| compound | space group | functional | result |
|---|---|---|---|
| Na2CuVF7 | Pnma | r2SCAN+U shifted to the HSE06 gap | a-axis refractive index at 589 nm 1.56; b-axis refractive index at 589 nm 1.57; real part of the refractive index for E ∥ c at 589 nm 1.49 |
| monoclinic Ag3ReCl7 | Cm | r2SCAN+rVV10 | average Bader volume of Ag 21.6 Å3; average Bader volume of Re 13.3 Å3; average Bader volume of Cl 26.2 Å3 |